According to r2SCAN+D3(BJ), NbW (Pm-3m) has a formation energy of -0.04 eV per atom.
At the PET-OMat-S (machine-learned potential) level, HfBe₂ (P6/mmm) (remark: without LO-TO splitting) shows a highest zone-center phonon frequency of 619 cm⁻¹.
According to PET-OMat-S (machine-learned potential), ScInPbI₆ (P312) (remark: without LO-TO splitting) has a highest zone-center phonon frequency of 185 cm⁻¹.
According to AM05, ordered MgS₀.₅Te₀.₅ (R3m) (+3% (0001) biaxial strain) has a volume of 29.5 Å³ per atom.
According to DFT (PBEsol), CsNa2I3 (P-3m1) (remark: without LO-TO splitting) has a highest zone-center phonon frequency of 158 cm⁻¹.
At the SCAN level, Al₇As₂Sb₅ (R3m) (remark: doubtful: it includes the strain energy of another functional's geometry) shows a formation energy of -0.29 eV per atom.
At the MACE-MPA-0 (machine-learned potential) level, NbCo₂Al₃ (P4/mmm) shows a volume of 13.2 Å³ per atom.
At the evGW@r2SCAN level, ordered Al₀.₇₅In₀.₂₅P₀.₅Sb₀.₅ (Cm) shows a calculated band gap of 1.38 eV.
At the SevenNet-l3i5 (machine-learned potential) level, BaAl2O4 (I41/a) shows a formation energy of -2.61 eV per atom. Experiment gives BaAl2O4 (P63) a formation enthalpy of -2327.6 kJ/mol (298 K).
According to rVV10, Hf₂SnS₂Se₄ (P3m1) (-3% (0001) biaxial strain) has an energy relative to the unstrained cell of 20.34 meV/atom and a mean in-plane stress, positive in tension of -4.534 GPa.
According to TPSS, SrS₂ (I4/mcm) has a calculated smallest direct gap of 2.194 eV.
At the MACE-MPA-0 (machine-learned potential) level, PbCdSn₂Se₄ (Pmmm) shows a formation energy of -0.48 eV per atom.
At the HISS level, LuCu4In (F-43m) (+3.6% biaxial strain in the (001) plane) shows a density of states within about 0.2 eV of the Fermi level of 0.093 states/eV per atom, an energy relative to the unstrained cell of 21.15 meV/atom and a mean in-plane stress, positive in tension of 5.836 GPa.
At the rSCAN level, CaCu₄Cd (F4̄3m) (at the lattice parameters of CaCu₄In) shows a density of states within about 0.2 eV of the Fermi level of 0.545 states/eV per atom.
According to hybrid DFT (HSE06), alpha-B (R-3m) (at 7.5 GPa) has a calculated smallest direct gap of 2.352 eV. Measurements on B (amorphous) find a smallest direct gap of 2.08 eV (298 K, onset of direct absorption, tentative assignment, 0.37 um film, optical absorption).
According to DFT (PBEsol), Ba₂CaSnSe₃S (Pm) (remark: doubtful) has a mean electron effective mass of 0.43 electron masses.
At the PET-MAD-S 1.6 (machine-learned potential) level, Al₂ScPd₂ (C2/m) shows a shear modulus (Hill average) of 50.41 GPa, a Young's modulus (Hill average) of 129.6 GPa, a Poisson's ratio (Hill average) of 0.285, a longitudinal speed of sound in a polycrystal of 5.216 km/s, a transverse speed of sound in a polycrystal of 2.859 km/s and an elastic Debye temperature of 370.6 K.
At the r2SCAN+D3(BJ) level, HfMo₂O₈ (P3̄m1) shows a mean electron effective mass of 0.91 electron masses.
According to optB88-vdW, HfZrBr8 (P2) has a calculated band gap of 2.64 eV.
According to hybrid DFT (HSE06), wurtz-stannite Cu₂CdSiS₄ (external pressure of 7.5 GPa) has a calculated band gap of 2.64 eV. In experiments on Cu2CdSiS4 (orthorhombic, Pmn21) at ambient pressure, the band gap is 2.45 eV.
At the r2SCAN+D3(BJ) level, ordered Hf₀.₂₅Zr₀.₂₅Ti₀.₅S₂ (P3m1) shows a lattice constant a of 3.538 Å, a lattice constant c of 23.07 Å, a density of 4.130 g/cm³, a mean distance to the nearest neighbour of 2.488 Å, a shortest distance from S to its first shell of neighbours of 2.448 Å and a longest distance from S to its first shell of neighbours of 2.535 Å.
According to hybrid DFT (HSE06), PtAl (C2/m) has a density of states within about 0.2 eV of the Fermi level of 0.155 states/eV per atom and a mean Fermi velocity of 8.938 10⁵ m/s.
At the rVV10 level, TiTaCo₂Si₂ (Amm2) shows a calculated band gap of 0.00 eV.
According to r2SCAN+rVV10, P4Se3 (R-3m) has a volume of 20.6 Å³ per atom.
According to hybrid DFT (HSE06), ordered Cs₀.₅K₀.₅MgSb₀.₅As₀.₅ (Imm2) has a calculated band gap of 1.65 eV.
At the PET-OMat-S (machine-learned potential) level, Li4Al3 (Immm) shows a formation energy of -0.11 eV per atom.
At the DFT (r2SCAN) level, Gd₃RhZn₂ (P4/mmm) shows a volume of 22.1 Å³ per atom.
According to DFT (r2SCAN), MoAs (P-6m2) has a bulk modulus of 196 GPa.
At the HSE12s level, ordered Ta₀.₅Nb₀.₅S₀.₅Se₁.₅ (P3m1) shows a calculated band gap of 0.00 eV.
At the DFT (r2SCAN) level, Co3N (P6322) shows a density of states within about 0.2 eV of the Fermi level of 0.930 states/eV per atom, a spin polarisation near the Fermi level of -68.92 % and a largest spin moment on one atom of 1.310 μB.
According to hybrid DFT (HSE06), Ti₃NbB₄ (Cm) has a density of states within about 0.4 eV of the Fermi level of 0.323 states/eV per atom, a shear modulus (Hill average) of 217.8 GPa, a Young's modulus (Hill average) of 502.7 GPa, a highest zone-centre vibration of the computed cell of 757.0 cm⁻¹, an energy of mixing from NbB and TiB in the Cmcm structure of -7.329 meV/atom and a Poisson's ratio (Hill average) of 0.154.
According to DFT (r2SCAN), Si5C (I-4m2) (+0.75% biaxial strain in the (001) plane) has a calculated band gap of 0.00 eV.